## SrTi4(AsO4)6 (R-3, rhombohedral)
r²SCAN results
electron effective mass m_n* (density of states): 13 m₀
effective density of states in the conduction band at 300 K: 1.2e+21 per cm³
energy separation to the next conduction band: 0.00 eV
effective hole mass: 18 m₀
density of states effective mass of holes: 19 m₀
effective DOS N_v (T = 300 K): 2.1e+21 per cm³

## K4MnCl6 (Im-3m, cubic)
r2SCAN+U+rVV10 results
electron effective mass m_n* (density of states): 0.48 m₀
effective density of states in the conduction band at 300 K: 8.3e+18 per cm³
ΔE to next CB (same spin): 0.40 eV
effective hole mass: 2.0 m₀
density of states effective mass of holes: 6.9 m₀
effective DOS N_v (T = 300 K): 4.5e+20 per cm³

## Na2CeCu2S4 (C2/m, monoclinic)
r²SCAN results
electron effective mass m_n* (density of states): 27 m₀
effective density of states in the conduction band at 300 K: 3.5e+21 per cm³
energy separation to the next conduction band: 0.00 eV
effective hole mass: 1.4 m₀
density of states effective mass of holes: 4.0 m₀
effective DOS N_v (T = 300 K): 2e+20 per cm³

## V2SiO4 (Fd-3m)
r2SCAN+U results
electron effective mass m_n* (density of states): 1.4 m₀
effective density of states in the conduction band at 300 K: 4.1e+19 per cm³
ΔE to next CB (same spin): 0.33 eV
effective hole mass: 4.9 m₀
density of states effective mass of holes: 7.6 m₀
effective DOS N_v (T = 300 K): 5.3e+20 per cm³